RPBE run on N diffusion along the [11̄00] symmetric tilt boundary with a (112̄1) boundary plane in hcp Ru (remark: the same calculation in r2SCAN missed its lab check) finished: segregation energy from the energetically most favorable site in bulk ruthenium (negative if exothermic) = -0.52 eV